Formula; Symmetry; Case; Theory; Calculated bandgap [eV]
Au2Ge; Fm-3m; on the lattice of Au2Si; OFR2; 0.00